Y3Ni2Si2 (Immm, No. 71)
functional: DFT-r2SCAN
DOS at the Fermi level: 0.59 per eV per atom

CsTl2HgBr6 (Cm)
functional: r2SCAN+rVV10
DOS at the Fermi level: 0.17 per eV per atom

Hf12In3Al (P4/mmm, No. 123)
functional: DFT-r2SCAN
DOS at the Fermi level: 0.74 per eV per atom

Sc5Sn3As (P63/mcm, No. 193)
functional: DFT-r2SCAN
DOS at the Fermi level: 0.33 per eV per atom

CeB4 (P4/mbm, No. 127)
functional: DFT-r2SCAN
DOS at the Fermi level: 0.56 per eV per atom

Zr2Pd3Cu4 (C2/m)
functional: DFT-r2SCAN
DOS at the Fermi level: 0.38 per eV per atom

L21 MgNi2Sn
functional: DFT-r2SCAN
DOS at the Fermi level: 0.48 per eV per atom

Sc2Co5CuB2 (P4/mbm, No. 127)
functional: DFT-r2SCAN
DOS at the Fermi level: 0.46 per eV per atom

CaPdBi2 (P4/nmm, No. 129)
functional: r2SCAN+rVV10
DOS at the Fermi level: 0.43 per eV per atom

Y2Zn5Ga3 (P-4m2, No. 115)
functional: DFT-r2SCAN
DOS at the Fermi level: 0.32 per eV per atom

HfNiRhCu (Pmmm)
functional: DFT-r2SCAN
DOS at the Fermi level: 0.23 per eV per atom

Mg5Ni (Pmma)
functional: DFT-r2SCAN
DOS at the Fermi level: 0.41 per eV per atom

Ti6C3P (P21/m, No. 11)
functional: DFT-r2SCAN
DOS at the Fermi level: 0.41 per eV per atom

La2C2Te (C2/c, No. 15)
functional: DFT-r2SCAN
DOS at the Fermi level: 0.17 per eV per atom

Ba2Pd6AuBi (R-3)
functional: DFT-r2SCAN
DOS at the Fermi level: 0.26 per eV per atom

ScNi4B (P6/mmm)
functional: DFT-r2SCAN
DOS at the Fermi level: 0.42 per eV per atom

Mg2NiP (Amm2, No. 38)
functional: DFT-r2SCAN
DOS at the Fermi level: 0.40 per eV per atom

RbPa3S6 (P21/m)
functional: r2SCAN+rVV10
DOS at the Fermi level: 0.57 per eV per atom

Pt7Zn3 (C2/m)
functional: DFT-r2SCAN
DOS at the Fermi level: 0.62 per eV per atom

SrNiAgGe2 (I-4m2, No. 119)
functional: DFT-r2SCAN
DOS at the Fermi level: 0.56 per eV per atom

YMn6Si6 (P6/mmm)
functional: DFT-r2SCAN
DOS at the Fermi level: 0.21 per eV per atom

Sr3Mg2In9 (Immm, No. 71)
functional: DFT-r2SCAN
DOS at the Fermi level: 0.40 per eV per atom

Ba2Zn2Ge (C2/m, No. 12)
functional: DFT-r2SCAN
DOS at the Fermi level: 0.50 per eV per atom

YMg4Pt (Pmma)
functional: DFT-r2SCAN
DOS at the Fermi level: 0.47 per eV per atom